First-principles data

| compound | space group | case | theory | remark | result |
|---|---|---|---|---|---|
| Fe6Li3Na9O32P8 | R3 | - | HSE06, on the structure from r2SCAN+U | - | high-frequency dielectric constant 2.50 |
| Hg3LaP3 | P63/mmc | - | DFT-r2SCAN | - | atomic volume 24 Å3/atom |
| CGaZr2 MAX phase | - | - | DFT-r2SCAN | - | shear modulus μ 94 GPa; Young modulus 230 GPa |
| As4CdGa3Li | P-43m | temperature: 300 | Boltzmann equation in PET-MAD, on a structure that the potential relaxed and DFT didn't | - | isotropic average of the lattice thermal conductivity κl at room temperature from MLP-based BTE calculations 11.06 W/(m K); lattice thermal conductivity along the most conductive direction at room temperature from the Boltzmann transport equation with a machine-learned potential 11.06 W/(m K); lattice thermal conductivity along the least conductive direction at room temperature (BTE, machine-learned potential) 11.06 W/(m K); ratio of maximum to minimum directional lattice thermal conductivity at room temperature from the Boltzmann transport equation with a machine learning interatomic potential 1.00; average lattice thermal conductivity without isotope scattering at room temperature from the Boltzmann transport equation with a machine-learned interatomic potential 11.26 W/(m K); average phonon linewidth-to-frequency ratio at room temperature from the Boltzmann transport equation with a machine-learned interatomic potential 0.87 % |
| SbTe2 | P-3m1 | - | r2SCAN+rVV10 | - | density ρ 6.56 g cm⁻³; formation energy with respect to competing phases 64 meV/atom; atomization energy per atom 2.64 eV per atom; N(EF) 0.68 per eV per atom |
| gadolinium copper oxide | I4/mmm | - | r2SCAN+U | - | magnetic moment per atom 0.0 Bohr magnetons per atom |
| MoN2Sc | P63/mmc | - | DFT-r2SCAN | - | rms electron velocity at the Fermi level 3.08 10⁵ m/s; ωp,a 4.38 eV; plasma frequency ωp along b 4.38 eV; ωp (E ∥ c) 3.90 eV; plasma frequency anisotropy ωp,max/ωp,min 1.12 |
| KBa2PbTi2Nb2O12 | P-4m2 | - | DFT-r2SCAN | - | density ρ 6.40 g cm⁻³; formation energy with respect to competing phases 28 meV/atom; atomization energy per atom 6.15 eV per atom; N(EF) 0.20 per eV per atom |
| AlDy2ScSe5Te | Cm | - | r2SCAN+D4 | - | atomic volume 24 Å3/atom |
| MnN3V2 | Cmcm | double counting: following, bands: r2scan, kelvin: 600, wavelength: 5000 | r2SCAN+DMFT at 600 K with no U on the anions | - | PM-phase bandgap Eg in the DMFT calculation of optical spectra 0.0 eV; DMFT reflectance at 5000 nm 67 %; α(5000 nm) from DMFT 12.2 per μm; ratio of DMFT to DFT optical spectral weight up to 0.5 eV 38 %; solar absorptance αs of a planar surface (DMFT) 48 %; T_vis of a 10 nm metal film from DMFT 21 % |
| Al2Ga | P4/nmm | - | r2SCAN+rVV10 | - | atomic volume 16 Å3/atom |
| AsIr2Li | Fm-3m | - | DFT-r2SCAN | - | bulk resistivity at room temperature 22 μΩ cm |
| CuBe2BSe4 | I-42m | - | DFT-r2SCAN | - | bulk modulus B0 88 GPa |
| BrFO2Sb2 | P-1 | - | DFT-HSE06 | - | calculated VBM–CBM gap 3.6 eV |
| Al4As5Ga | R3m | - | DFT-HSE06 | - | calculated VBM–CBM gap 2.1 eV |
| CuAu-type copper thiogallate | - | bands: hse06, direction: fastest, kelvin: 300, field: 100, length: 50, height: 0.83 | ensemble Monte Carlo (on r2SCAN's valleys corrected by HSE06, with an input set by hand) | with an input chosen by hand | transient electron drift velocity averaged over the initial 50 nm at 100 kV/cm 2.62 10⁷ cm/s; Monte Carlo electron mobility along the field 880 cm²/Vs |